Simulation summary

Q: What does LAK give for hexagonal ZrO [P-62m] (remark: doubtful: it includes the strain energy of another functional's geometry)?
A: The formation energy is -2.9 eV atom⁻¹.

Q: What does WC give for K3Na3H4F2 [Cm] (remark: doubtful: it includes the strain energy of another functional's geometry)?
A: The formation energy is -1.0 eV atom⁻¹.

Q: What does DFT-LDA give for CdZn3W4O16 [P2] (remark: doubtful: it includes the strain energy of another functional's geometry)?
A: The formation energy is -2.3 eV atom⁻¹.

Task: estimate the GGA-PBEsol result for Y2SiC2N6 [C2/m].
Answer: formation energy -0.7 eV atom⁻¹

Q: What does r²SCAN+D3(BJ)-ATM give for Y2VPO8 [I-4m2] (remark: doubtful: it includes the strain energy of another functional's geometry)?
A: The formation energy is -3.3 eV atom⁻¹.

Q: What does PET-MAD-S 1.6 (machine-learned potential) give for CsKHfF6 [P312]?
A: The formation energy is -3.7 eV atom⁻¹.

Task: estimate the r2SCAN meta-GGA result for InAlBAs3 [Pmn21].
Answer: formation energy -0.2 eV atom⁻¹

Task: estimate the r2SCAN meta-GGA result for CaLa2Au [R-3m].
Answer: formation energy -0.3 eV atom⁻¹

Task: estimate the r²SCAN+rVV10 result for Sr4Ta2O9 [P63/m].
Answer: formation energy -3.3 eV atom⁻¹

Q: What does GAM give for AgCuAlGaTe4 [I-4]?
A: The formation energy is -0.1 eV atom⁻¹.

Q: What does AM05 give for ScAuS2 [R-3m]?
A: The formation energy is -1.1 eV atom⁻¹.

Task: estimate the RPA@r²SCAN result for rock-salt MgSe [Fm-3m].
Answer: formation energy -1.5 eV atom⁻¹
When MgSe (Fm-3m) is measured, the formation enthalpy is -272 kJ/mol (NaCl type (B1), 298 K).